Within r2SCAN on r2SCAN+rVV10 geometries, one CH4 molecule in amorphous SiO2 of ordinary density, built by bond switching (remark: not checked against measurements; the glass is a bond-switching model) is found to have an E_sol (most stable site, vs. free gas, < 0 if bound, median of 5 cells) of -0.05 eV.